* LaMnSbO (P4/nmm): r²SCAN rms thermal displacement of O atoms parallel to c at 298 K 0.102 Å, root-mean-square displacement of oxygen perpendicular to the c axis at 298 K 0.083 Å
* Sn2O3 (R-3), for T = 600 K: r2SCAN+rVV10 frequency ω at which the normalized cumulative κL reaches 50% 39 cm-1, frequency ω at which the normalized cumulative κL reaches 90% 103 cm-1
* BiRuTe (P21/c), conduction-band electrons: r2SCAN+SOC (remark: The undoped crystal's own electrons and holes change the coefficient by 10 μV/K or more up to 10¹⁹ per cm³ at 600 K and up to 10²⁰ at 900 K, and the second set's often at heavier doping and lower temperature too. Those values hang on the gap, and on giving electrons and holes the same relaxation time. r2SCAN usually makes a gap too narrow. HSE06 gives these bands a gap of 0.76 eV) Seebeck coefficient (1e+18 cm⁻³ doping, 900 K) -72 uV/K, Seebeck coefficient (1e+19 cm⁻³ doping, 900 K) -149 uV/K, Seebeck coefficient (1e+20 cm⁻³ doping, 900 K) -287 uV/K, Seebeck coefficient (1e+21 cm⁻³ doping, 900 K) -150 uV/K
* rock-salt NaF: r²SCAN mean onsite force constant of the sodium atoms 72 N/m, mean onsite force constant of the fluorine atoms 71 N/m
* Ca2MgF6 (P42/mnm), for T = 300 K: r²SCAN intragranular κ_lat along the a axis (grain size 100 nm) 4.3 W/mK, intragranular κ_lat along the b axis (grain size 100 nm) 4.3 W/mK, κL along c in a single 100 nm grain 4.5 W/mK
* C4H6O6Zn (P21/c): r2SCAN+rVV10 average phonon frequency of the Zn atoms 165 cm-1, average phonon frequency of the H atoms 1659 cm-1, average phonon frequency of the C atoms 905 cm-1, average phonon frequency of the O atoms 484 cm-1
* spinel AgIn5S8, for T = 300 K: r²SCAN frequency below which phonons contribute 50% of κL in 100 nm grains 43 cm-1, frequency below which phonons contribute 90% of κL in 100 nm grains 136 cm-1
* Ag2PdO2 (Immm): HSE06+SOC intrinsic carrier density at 600 K 2.1e+15 cm^-3, intrinsic carrier density at 900 K 1.5e+17 cm^-3